1. B2 PuS: r2SCAN total magnetic moment per atom 3.0 μB per atom
2. Nb₃Co₈Pt (#156), under 12 GPa pressure: BEEF-vdW total magnetic moment per atom 0.1 μB per atom
3. Sr₂MnGe₂OS₆ (#113), magnetic ordering: ferromagnetic: r2SCAN total magnetic moment per atom 0.4 μB per atom
4. CoNi4Al5 (P3m1), at 4 GPa: PBEsol total magnetic moment per atom 0.1 μB per atom
5. PbNiC2O6 (R-3m), at 5 GPa: vdW-DF2 total magnetic moment per atom 0.2 μB per atom
6. BaMn₂Al₂ (#139): PBEsol+SOC total magnetic moment per atom 0.0 μB per atom
7. Ni₇Sn (#187), at the lattice parameters of Ni₇Ge: PBEsol total magnetic moment per atom 0.2 μB per atom
8. Co3P2O8 (P-1): LDA total magnetic moment per atom 0.7 μB per atom
9. Sc₄CoCu₃ (#123), -3.6% (001) biaxial strain, out-of-plane dimension fixed: LDA (remark: doubtful) total magnetic moment per atom 0.0 μB per atom
10. MgFePdPt (#51), ordered Pmma structure with 75% unlike-atom pairs: PBEsol total magnetic moment per atom 0.9 μB per atom
11. MnAu5Al (P4/mmm): r2SCAN total magnetic moment per atom 0.0 μB per atom
12. Magnéli phase V₉O₁₇, +1.5% (001) biaxial strain, out-of-plane dimension fixed: r2SCAN total magnetic moment per atom 0.4 μB per atom